- GaN:Mg (P63mc, [Mg] = 2.7×10²¹ cm⁻³, 6.25% of Ga sites), periodic array of neutral dopants, at the undoped r2SCAN lattice, no spin-orbit coupling: r2SCAN meta-GGA (remark: the same calculation in HSE06 missed its lab check; the mass is rough, as the band is strongly mixed) m*h,opt 1.87 m₀, unscreened plasma frequency 1.42 eV